DFT (r2SCAN) predicts that L10 NbIr (101) (film thickness 4.6 Å) (remark: doubtful: the cells may differ in a second way, such as a distortion that only some of them made, so their differences needn't come from the stated change) has a specific surface energy of 2.2 J/m2.

hybrid DFT (HSE06) predicts that Fe₅Co₃Pt₂ (101) [P4/mmm, #123] (film thickness 10.8 Å) (remark: doubtful: it includes the strain energy of another functional's geometry) has a specific surface energy of 2.3 J/m2.